First-principles data

| formula | case | method | remark | Ea (from the adsorbed state) [eV] | saddle-point energy relative to the separated-reactant asymptote [eV] | reverse barrier from the adsorbed products [eV] | overall Ea (max. rise from any state to a later one, incl. desorption) [eV] |
|---|---|---|---|---|---|---|---|
| (101) face of low cristobalite (SiO2) bearing 4.9 Cl atoms per nm² | etch step (*O)SiCl3 + HCl(g) + H2O(g) → *OH + H2O(g) + SiCl4(g) (HCl breaking the last Si-O back bond, with H2O as the proton's relay; once the site has reacted with 2 HCl), 1.63 nm² cell | HSE06-D3(BJ)//r2SCAN+rVV10 with a ωB97M-V cluster correction | r2SCAN+rVV10 missed its lab check on barriers | 1.64 | 1.05 | 1.66 | 1.64 |